Computed values

We ran r2SCAN+rVV10 on amorphous Si51Ta31Hf18 oxide (remark: a learned potential made the glass) and found that its mass density is 4.91 g/cm³.

When glassy Zr0.51Pb0.49O1.51 is calculated with r2SCAN+rVV10 (remark: a learned potential made the glass; this method failed its lab check; its conductivities tend to be low), the diffuson thermal conductivity (Allen-Feldman) at 300 K is 0.522 W m-1 K-1 and the thermal diffusivity κ/(ρc) at 300 K is 0.263 mm²/s.